At the harmonic transition-state theory on rev-vdW-DF2 level, the reaction Ru(EtCp)2* → Ru(EtCp)* + (EtCp)* on Ru(10-15) precovered with 1.2 (EtCp) per nm² (1.69 nm² cell) (remark: this method missed its lab check on clean surfaces' barriers; an adsorbed state may be short-lived; may be too fast, as any rise to the separated fragments isn't counted) shows a lg(k_fwd/s⁻¹) at 200 °C of 12.5, a lg(k_fwd/s⁻¹) at 300 °C of 12.5 and a lg(k_fwd/s⁻¹) at 400 °C of 12.6.
According to harmonic transition-state theory on rev-vdW-DF2, the reaction MoF6* → MoF5* + F* on Mo(110) precovered with 5.3 CH3 per nm² (1.12 nm² cell) (remark: this method missed its lab check on clean surfaces' barriers; the barrier may be too high, as the path starts above the reactants' lowest state; may be too fast, as any rise to the separated fragments isn't counted) has a lg(k_fwd/s⁻¹) at 200 °C of 8.0, a lg(k_fwd/s⁻¹) at 300 °C of 8.8, a lg(k_fwd/s⁻¹) at 400 °C of 9.4 and a log10 of the reactive sticking coefficient at 300 °C, neglecting site blocking by the layer of 0.0.